Formula & Space group & Case & Functional & Bulk modulus [GPa] & measured \\
\hline
BiO2 & Fm-3m & - & DFT (PBEsol) & 154 & - \\
SnSi7 & Pm, monoclinic & - & DFT-LDA & 87 & - \\
TlInBi2 & P4/mmm, tetragonal & - & DFT (PBE) & 38 & - \\
KBr & Fm-3m, cubic & cell parameters taken from KI & DFT (PBEsol) & 5 & unstrained KBr (Fm-3m): bulk modulus 15 GPa (adiabatic) \\